Computed values

1. wurtzite-type AlN with scandium on 16.7% of the cation sites, segregated to every second (0001) plane, Al40Sc8N48 supercell, cell shape and volume relaxed to zero stress: hybrid DFT (HSE06) cell length a 3.179 Å, cell parameter c 5.011 Å
2. the reaction SiI* → I* + Si* on Mo(321): rev-vdW-DF2 (remark: not checked against measurements) ΔrE for separately adsorbed species -2.27 eV
3. adsorbed P atom on the Cu(111) surface, phosphorus in the energetically favored site, area density 2.0 nm⁻²: rev-vdW-DF2 height h of P above the top atoms of the bare surface 1.64 Å, P–Cu nearest-neighbour distance 2.23 Å, Bader net atomic charge Q(P) -0.20 e
4. the aqueous cleavage of the Si-O bond of Si(OH)F2-OSiH3 (a cluster model of SiO2) by HF2⁻, 4 further explicit waters, etchant at 1 mol/L, associative path: LC-ωPBE-D3(BJ)/SMD//B3LYP-D4 (remark: this method missed its lab check; in ωB97M-V/SMD it lies below a neighboring minimum, so is no barrier from that side) ΔG(TS3, H transfer) vs. separated reactants at 25 °C -1.4 kJ/mol
5. amorphous Al2O3 on (-201) β-Ga2O3, Ga atom (bonded to 1 H at 1.74 Å and 3 O at 1.79 to 1.82 Å; bonded to the added H; 0.6 Å into the β-Ga2O3 from the interface) at an O vacancy with added H (charge +1; 1.0 Å into the β-Ga2O3 from the interface) in a stack: r2SCAN ΔSCF on HSE06 geometries (remark: atoms' shifts narrowly missed their lab check; one small model of the interface; the glass has partly ordered) core-level Ga 2p binding-energy shift (relative to the mean line inside the β-Ga2O3 without the defect) 0.63 eV
6. zb-AlN:Ga with Ga on 33.3% of cation sites, fully relaxed, single Al32Ga16N48 SQS: DFT (LDA) cell length a 4.380 Å
7. Ni:HfO2 in the antipolar Pbca phase, 6.25 cation% Ni, with compensating V_O on 3.12% of O sites, fully relaxed, single Hf30Ni2O62 SQS: r2SCAN+rVV10 average QTAIM atomic charge of Ni 1.29 e, average QTAIM atomic charge of Hf 2.72 e, average QTAIM atomic charge of O -1.36 e
8. pyridine adsorbed on bare amorphous InGaZnO4, molecularly adsorbed at 0.86 per nm²: rev-vdW-DF2//r2SCAN+rVV10 (remark: not checked against measurements; one small patch, and a learned potential made the glass) E_ads (negative for stable adsorption) -1.70 eV
9. MgO in Fm-3m, P_O defect, spin state with total moment 1 μB for defect charge 0 and 0 μB for defect charge -1: hybrid DFT (HSE06) (remark: the carrier changes its orbital on the way; from an extrapolated curve; such barriers missed their lab check, and real ones can be far lower) classical activation energy for hole capture at charge -1, from the CC diagram 1.03 eV
10. In-Ga-Zn oxide (amorphous, 2:1:1 metal atomic ratio), O atom (neighbours Ga at 1.82 Å (which has 4 O), In at 2.19 Å (6 O), In at 2.34 Å (6 O), In at 2.35 Å (5 O)), undefected host, quenched structure no. 4: LAK ΔSCF on r2SCAN geometries (remark: not checked against measurements; a learned potential made the glass) O 1s BE shift vs. mean O BE of the defect-free film -0.17 eV
11. gaseous SiF2(OAc), name: (acetato)difluorosilicon: ωB97M-V//ωB97X-D3(BJ) (remark: not checked against measurements) adiabatic electron affinity EA_ad 2.63 eV
12. Si(111), with one H on each top Si atom, etch step (*Si)3SiH + F2(g) → (*Si)2SiHF + *SiF (F2 breaking the Si-Si back bond), 1.15 nm² cell: HSE06-D3(BJ)//r2SCAN+rVV10 (remark: not checked against measurements) ΔE from the separated reactants to the product -6.26 eV
13. gas-phase reaction Bi(SiMe3)Cl2 → BiCl2 + SiMe3: a collision-limit estimate on ωB97M-V//PBE0-D3(BJ) (remark: not checked against measurements) upper-limit estimate of log10(k∞ / s⁻¹) at T = 200 °C -6.3, upper-limit estimate of log10(k∞ / s⁻¹) at T = 300 °C -1.9, upper-limit estimate of log10(k∞ / s⁻¹) at T = 400 °C 1.2
14. hydrogen interstitial close to the amorphous Al2O3/amorphous SiO2 interface, site in a-SiO2 at 1.5 Å from interface no. 2, bound to 1 O in the +1 state and to 1 Al in the -1 state: TASK (remark: one site in one model; the same calculation in HSE06 missed its lab check) (+1/-1) charge transition level above the VBM of amorphous Al2O3 3.14 eV
15. c-BN, H_i defect, energetically preferred configuration in each charge state: DD-r2SCAN (remark: not checked against measurements) relaxation volume of the defect with charge 0 5.1 Å³, biaxial strain coefficient of the formation energy, (001) plane, tensile strain positive, charge state q = 0 -206 meV/%, minimum ∂E_form/∂ε over orientations, uniaxial tension along [110] with lateral relaxation, charge state 0 -191 meV/%, highest slope of formation energy vs. tensile strain among defect orientations, uniaxial stress along [110], charge 0 -17 meV/%
16. (01-12) InF3, ligand transfer F* + BCl3 → Cl* + BFCl2, which hands Cl to a top In atom (originally bonded to 6 F; already with 1 Cl in place of as many F), cell area 1.17 nm²: HSE06-D3(BJ)//r2SCAN+rVV10 (remark: r2SCAN+rVV10 missed its lab check on barriers) ΔE‡ relative to the adsorbed state 1.11 eV, energy of the transition state relative to the isolated reactants -0.03 eV, backward barrier from the adsorbed product state 2.05 eV, overall barrier including desorption (largest rise from any state to a later one) 1.46 eV
17. fluorinated bixbyite In2O3(111), with 3.4 bridging F per nm², after adsorbing 2.3 HF per nm², 1.78 nm² cell: r2SCAN+rVV10 (remark: a rebuilt layer, which a real surface needn't reach; from a provisional projection) initial-state average ICOHP of the back bonds to In left unbroken, for surface O that gains 1 added H neighbors -4.17 eV, ⟨ICOHP⟩ of intact O–In backbonds, after modification, surface O with 1 added H -3.57 eV
18. 4H-SiC in P6_3mc, W_Si defect, 4H polytype, charge 0, spin 1, on the quasi-cubic site of Si, about C3v symmetry, nucleus: Si with 4 C at 1.87 to 1.89 Å, 3.13 Å from the atom with the most spin, mean of 6 alike: PBEsol on HSE06 geometries Voronoi spin population of the atom 0.025 electrons
19. chlorinated monoclinic HfO2(-111), with 9.2 Cl per nm², ligand transfer Cl* + Sn(acac)2 → acac* + SnCl(acac), which hands acac to a top Hf atom (originally bonded to 4 O and 3 Cl), 1.31 nm² cell: rev-vdW-DF2//r2SCAN+rVV10 (remark: r2SCAN+rVV10 missed its lab check on barriers; a far lower form of the product probably exists; a lower path may exist; includes the strain of a crowded layer; the saddle may be that of another motion) backward barrier from the adsorbed product state 1.36 eV
20. gas-phase reaction Mn(EtCp)2 + NH3 → Mn(EtCp)(NH2) + EtCpH: ωB97M(2)//PBE0-D3(BJ) (remark: not checked against measurements; the functionals disagree widely; a ground state's spin is unsure; the products need a change of spin; the barrier from the reactants' complex may be much higher) ΔH‡ (298 K), one step, relative to separated reactants 220.6 kJ/mol
21. vertical heterostructure of bottom MoS2 (AbA), middle WS2 (CaC) and top WS2 (AcA) monolayers, stacking sequence read from the bottom up, capital letters denote anions, lattice-matched by strain: DFT (LDA) (remark: not checked against measurements; the LDA lacks long-range dispersion) binding energy per interface between layers 12.56 meV/Å²
22. Al3Hf2 in Fdd2, after r2SCAN structural relaxation, unit cell with c < a < b: r2SCAN+SOC specific Sharvin conductance, (001) plane 0.492 ×10¹⁵ S/m², specific Sharvin conductance, (100) plane 0.376 ×10¹⁵ S/m², specific Sharvin conductance, (010) plane 0.327 ×10¹⁵ S/m², specific Sharvin conductance, (110) plane 0.354 ×10¹⁵ S/m², specific Sharvin conductance, (101) plane 0.459 ×10¹⁵ S/m², specific Sharvin conductance, (011) plane 0.471 ×10¹⁵ S/m²
23. SnBr⁻ + Cl dissociation channel of electron attachment to an isolated SnClBr molecule: CCSD(T)//ωB97X-D3(BJ) (remark: not checked against measurements) thermochemical reaction threshold ΔE(0 K) 2.42 eV
24. Zn and V co-doped wurtzite AlN (4.17% and 2.08% of cation sites, respectively), fully relaxed, single Al45Zn2VN48 SQS: r2SCAN+rVV10 theoretical density 3.422 g/cm3, effective frequency of polar phonons polarized perpendicular to c 657 1/cm, effective frequency of polar phonons polarised along c 599 1/cm
25. the second transition state in the aqueous cleavage of the Ge-O bond of Ge(OH)2F-OSiH3 (a cluster model of SiGe's oxide) by HF, 3 further explicit waters, etchant at 1 mol/L, associative path; at this point: Ge-O forms and H transfer: B3LYP-D4/C-PCM d(Ge–O) for the bond to the leaving group 1.780 Å, magnitude of the imaginary vibrational frequency 85 1/cm, length of the partially formed Ge-O bond 3.001 Å, angle between the forming bond and the leaving-group bond 176 deg
26. Σ11 (113)[1-10] symmetric tilt grain boundary of CaF2-structured CoSi2 with substitutional Ru on Si sites, number of solute atoms per unit GB area = 2.13 nm⁻²: LAK + Landauer transport (remark: the same calculation in r2SCAN missed its lab check on pure metals' clean boundaries; may not be converged) excess specific resistance relative to the clean boundary -0.030 fΩ m², specific resistance 2.03 fΩ m², mean electron reflectivity 61.8 %, area-normalised Landauer conductance, G/A 0.3037 ×10¹⁵ S/m²
27. gas-phase reaction MoCl5 + Si(OH)(OSiH3)3 → Mo(OSi(OSiH3)3)Cl4 + HCl, second reactant: a molecular model of a lone silanol; surface modeled: silica: transition-state theory with Eckart tunneling on r2SCAN-D4//ωB97X-D3(BJ) (remark: not checked against measurements) log₁₀[k∞(100 °C)/(cm³ molec⁻¹ s⁻¹)] -16.5, log₁₀[k∞(200 °C)/(cm³ molec⁻¹ s⁻¹)] -16.6, log₁₀[k∞(300 °C)/(cm³ molec⁻¹ s⁻¹)] -16.6, log₁₀[k∞(400 °C)/(cm³ molec⁻¹ s⁻¹)] -16.6
28. hydroxylated (101) face of α-cristobalite (SiO2) bearing 4.9 Q³ silanols per nm², etch step (*O)3Si(OH) + H2O(g) + NH3(g) → (*O)2Si(OH)2 + *OH + NH3(g) (H2O breaking the Si-O back bond, with NH3 as the proton's relay), in-plane cell area of 1.63 nm²: r2SCAN+rVV10 length of the newly formed Si–O bond in the product 1.60 Å, length of the newly formed O–H bond in the product 0.97 Å
29. Si dangling bond with two Si and one O back bonds near the Si(001)/HfO2 interface, 0.6 Å into the Si from interface 2, the lower (001) face of Si against HfO2, total charge +1, reaction: Si-H → bare Si + H in a nearby bond: HISS + transition-state theory with a kT/h prefactor (remark: one path at one site in one model; the same calculation in HSE06 missed its lab check) log10 kr (s⁻¹, ZPE-corrected, T = 125 °C) 4.4, log10 kr (s⁻¹, ZPE-corrected, T = 400 °C) 8.1
30. slab model of the tetragonal ZrO2 (101) surface (P42/nmc, free-standing, 8 cation layers), planes indexed using lattice constants 3.6, 3.6, 5.2 Å, after adsorption of 4 H2O on each face of the 45 Å² cell: r2SCAN+rVV10 (remark: not checked against measurements) relative change in interlayer spacing from the bulk value for cation layers 1 and 2 (layer 1 at the surface, mean of the two faces) 1.1 %, relative change in interlayer spacing from the bulk value for cation layers 2 and 3 (layer 1 at the surface, mean of the two faces) 0.5 %, relative change in interlayer spacing from the bulk value for cation layers 3 and 4 (layer 1 at the surface, mean of the two faces) 0.2 %, relative change in interlayer spacing from the bulk value for cation layers 4 and 5 (layer 1 at the surface, mean of the two faces) 0.3 %
31. the gas-phase ion-pair formation e⁻ + SnMe2(OMe) → SnMe(OMe)⁺ + CH3⁻ + e⁻: ωB97M-V//ωB97X-D3(BJ) (remark: not checked against measurements) thermochemical reaction threshold ΔE(0 K) 9.29 eV
32. Mo(C6H6)(a) → Mo(a) + C6H6(a) on the Mo3Si(110) surface terminated by Si: r2SCAN+rVV10//rev-vdW-DF2 (remark: this method puts whole depositions too far uphill) ΔrE for separately adsorbed species 1.96 eV